DFT results

formula & space group & functional & lowest optical phonon at the zone centre (negative if imaginary) [cm⁻¹] \\
\hline
Pd2PtCu intermetallic & P4/mmm, tetragonal & DFT (PBEsol) & 102.5 \\